Computed values

Formula; Symmetry; Case; Theory; Result
P1 Pb1 Rb1 S4; P212121, no. 19; 300 K; r2SCAN+rVV10; median speed (heat carriers) 1.4 km/s
O5 S1 Sn1; C2/c, no. 15; 300 K; r²SCAN; "median speed (heat carriers along the best direction) 2.5 km/s; median lifetime (heat carriers along the best direction) 4.5 ps"
kieserite-type MgSeO4·H2O; -; 300 K; r²SCAN; "median speed (heat carriers along the worst direction) 1.7 km/s; median lifetime (heat carriers along the worst direction) 7.8 ps"
Ag1 O6 P2; Cmcm, no. 63; 600 K; r²SCAN; "median speed (heat carriers along the worst direction) 2.1 km/s; median lifetime (heat carriers along the worst direction) 1.3 ps"
C3 La2 N6; C2/m, no. 12; 300 K; r²SCAN; "median speed (heat carriers along the best direction) 2.5 km/s; median lifetime (heat carriers along the best direction) 8.7 ps"
B3 Be2 K1 O7; C2/c, no. 15; 300 K; r²SCAN; "median speed (heat carriers along the worst direction) 2.1 km/s; median lifetime (heat carriers along the worst direction) 7.4 ps"
o-P2O5; -; 300 K; r²SCAN; median speed (heat carriers along the worst direction) 1.9 km/s
Au1 La3 O6; P2/m, no. 10; 300 K; r²SCAN; "median speed (heat carriers along the worst direction) 1.3 km/s; median lifetime (heat carriers along the worst direction) 1.6 ps"